- BaPd2Au(10-10) surface [R-3m], 8.0 Å film: DFT-HSE06 (remark: doubtful: it includes the strain energy of another functional's geometry) E_surf 0.93 J m⁻²